Q: What does r²SCAN give for Ta3Si4 in I4/mmm?
A: The mean atomic volume is 15.2 Å³ per atom.

Task: estimate the HSE result for cubic perovskite cesium strontium fluoride.
Answer: calculated largest energy gap near the Fermi level 8.347 eV and calculated energy gap between occupied and unoccupied states 8.347 eV

Q: What does GGA-PBEsol give for a lead atom occupying a nickel lattice site (PbNi) in ilmenite-type nickel(II) titanate (1 of 8 replaced) (remark: not the ground state)?
A: The calculated largest energy gap near the Fermi level is 0.779 eV and the calculated energy gap between occupied and unoccupied states is 0.779 eV.

Q: What does GGA-PBEsol give for the (10-10) surface of Sc3FeGa3Sn2 in P-62m (12.0 Å film)?
A: The calculated band gap Eg is 0.00 eV.

Task: estimate the WC result for rhombohedral In4 P4 S1 Zn1 in R3m, #160.
Answer: calculated band gap Eg 0.58 eV

Task: estimate the GGA-PBEsol result for a (110)-oriented surface of orthorhombic H1 Li1 Te1 in Pmc2₁, #26 (d_slab = 3.7 Å).
Answer: calculated minimum direct energy gap 3.224 eV

Q: What does r2SCAN+D3(BJ) give for a nitrogen atom occupying an oxygen lattice site (NO) in cubic Ag1 O8 Pd6 Y1 in Pm-3, #200 (1 of 16 replaced) (remark: doubtful: it includes the strain energy of another functional's geometry)?
A: The substitution energy is 2.81 eV.

Task: estimate the HSE result for monoclinic Ga1 In5 N6 in Cm, #8.
Answer: ΔHf 0.00 eV atom⁻¹